Computed values

| formula | case | functional | remark | electron SBH at the interface on the tail side of the polarization vector [eV] | φ_Bn at the interface where P points from the film into the electrode [eV] | hole Schottky barrier height with polarization pointing away from the interface [eV] | hole injection barrier at the electrode to which the polarization points [eV] |
|---|---|---|---|---|---|---|---|
| a shorted capacitor of wurtzite AlN (0001) between Pt(111) electrodes | 6 cation planes thick, fcc Pt strained to fit the film, abrupt single-domain model | TASK on r²SCAN+rVV10 geometries | the same calculation in HSE06 missed its lab check; the film is so thin that its interfaces distort its middle; an electrode reconstructed | 4.40 | 4.43 | 1.61 | 1.57 |